With PET-OMat-S (machine-learned potential), we obtain for Cd2SeTe (space group P3m1) an elastic constant C44 of 11.86 GPa, a Poisson's ratio (Hill average) of 0.341, a longitudinal speed of sound in a polycrystal of 3.242 km/s, a transverse speed of sound in a polycrystal of 1.591 km/s and an elastic Debye temperature of 165.8 K.
Calculations on In3GaSb2As2 (space group P-4m2) with PET-OMAD-S (machine-learned potential) yield an elastic constant C44 of 30.79 GPa, a Poisson's ratio (Hill average) of 0.294, a Vickers hardness (empirical estimate) of 3.500 GPa, a longitudinal speed of sound in a polycrystal of 3.760 km/s, a transverse speed of sound in a polycrystal of 2.032 km/s and an elastic Debye temperature of 217.6 K.
With PET-MAD-S 1.6 (machine-learned potential), we obtain for Si3C2Ge (space group P3m1) an elastic constant C44 of 79.24 GPa, a Poisson's ratio (Hill average) of 0.270, a Vickers hardness (empirical estimate) of 12.16 GPa, a longitudinal speed of sound in a polycrystal of 8.181 km/s, a transverse speed of sound in a polycrystal of 4.595 km/s and an elastic Debye temperature of 645.4 K.
Calculations on cinnabar-type CdTe (space group P3221) (using the HgTe cell parameters) with PBE yield an elastic constant C44 of 15.68 GPa, a longitudinal speed of sound in a polycrystal of 2.961 km/s, a transverse speed of sound in a polycrystal of 1.587 km/s and an elastic Debye temperature of 163.2 K. In the lab, unstrained CdTe (F-43m) shows a Debye temperature of 164 K (from elastic constants). In the lab, unstrained CdTe (zincblende, F-43m) shows a longitudinal speed of sound of 3.4 km/s (300 K) and a transverse speed of sound of 1.7 km/s (300 K).